Within PBEsol, AgCd2AlS4 in I-42m (remark: doubtful) is found to have a static ε_r of 9. Within PBEsol, LiZrRhGe in F4̄3m, No. 216 is found to have a static ε_r of 28. NaLuRuH6 in F-43m was studied in r2SCAN, where its static ε_r equals 12. InAl₅N₄As₂ in R3, No. 146 (+0.8% biaxial strain in the (0001) plane) was studied in r2SCAN, where its static ε_r equals 12. MgPdO₃ in P6₃22, No. 182 was studied in r²SCAN+D3(BJ), where its static ε_r equals 12. Within r2SCAN, SrO in P6₃mc, No. 186 (on the lattice of BaO) (remark: doubtful: two programs disagree under PBEsol) is found to have a static ε_r of 12. Measurements on unstrained SrO (Fm-3m) find a static permittivity of 13.3 (273 K, at 2 MHz). Within r2SCAN, CsGaTe₂ in C2/c, No. 15 is found to have a static ε_r of 9. CsBrF2 in P63/mmc was studied in r2SCAN, where its static ε_r equals 5. Cs₄BeSb₂ in R3̄m, No. 166 was studied in r2SCAN, where its static ε_r equals 8. Within r2SCAN, MgSnF6 in Fm-3m is found to have a static ε_r of 5. Sb₂SO₆ in C2/c, No. 15 (-2.25% biaxial strain in the (010) plane, other dimensions held) was studied in r2SCAN, where its static ε_r equals 13. Within r2SCAN, CuAgB₂S₂Se₂ in C2, No. 5 is found to have a static ε_r of 10. Within PBEsol, MgCd₂WN₄ in I4̄2m, No. 121 is found to have a static ε_r of 12. Within r2SCAN, Mg2CdZnSe3S in Cm is found to have a static ε_r of 8. cubic ZnS was studied in PBEsol, where its static ε_r equals 9. Experimentally, it has a static permittivity of 8.3 (sphalerite, mineral). CsRbAg₂Se₂ in P4mm, No. 99 (on the lattice of CsRbNa2Se2) was studied in r2SCAN (remark: doubtful), where its static ε_r equals 16. Within PBEsol, Sr₄YSc₇O₁₆ in Pm, No. 6 (at 4 GPa) is found to have a static ε_r of 19. Within PBEsol, Hf₂ZrS₆ in Cm, No. 8 (+2% uniaxial strain along [100]) (remark: doubtful) is found to have a static ε_r of 38. Bi₂AlGaO₆ in Cm, No. 8 was studied in PBEsol, where its static ε_r equals 53. AlGaSe₅ in I4̄, No. 82 (at 1 GPa) was studied in PBEsol, where its static ε_r equals 21. Within PBEsol, NaAcPb2S4 in I4/mmm (remark: doubtful) is found to have a static ε_r of 83. Cu2B2S3Se in C2 was studied in r2SCAN, where its static ε_r equals 9. NaRhSe2 in R-3m was studied in PBEsol (remark: doubtful), where its static ε_r equals 19. Within PBEsol, RbSbTe₂ in R3̄m, No. 166 (remark: doubtful) is found to have a static ε_r of 34. Within PBEsol, AgAlO2 in P63/mmc is found to have a static ε_r of 11. Within PBEsol, KNaSr₂Br₆ in R3, No. 146 is found to have a static ε_r of 6. LaScO₃ in P6₃/mmc, No. 194 was studied in PBEsol, where its static ε_r equals 20. In the lab, LaScO3 (Pnma) shows a static permittivity of 30 (298 K). Na₂CaGeCl₆ in R3, No. 146 was studied in PBEsol, where its static ε_r equals 12. BeCa₃O₄ in I4̄2m, No. 121 was studied in r2SCAN, where its static ε_r equals 14. InSiS₃ in P3̄1m, No. 162 was studied in LDA, where its static ε_r equals 13. Within PBEsol, ZnGaPO in Pca21 (remark: doubtful) is found to have a static ε_r of 14. Within PBEsol, MgAgF₃ in R3̄, No. 148 is found to have a static ε_r of 7.